{"formula": "Rb2Li4O3", "sg": "C2/m, No. 12", "xc": "r2SCAN+U", "magnetization M [Bohr magnetons per atom]": 0.00}
{"formula": "NbON (niobium oxynitride)", "sg": "P3m1, No. 156", "xc": "r2SCAN+rVV10", "magnetization M [Bohr magnetons per atom]": 0.00}
{"formula": "TiMoBr2Cl4", "sg": "C2, No. 5", "xc": "r2SCAN+U+rVV10", "magnetization M [Bohr magnetons per atom]": 0.00}
{"formula": "Dy2GeI2", "sg": "P-3m1, No. 164", "xc": "r2SCAN+rVV10", "remark": "4f moments left out", "magnetization M [Bohr magnetons per atom]": 0.00}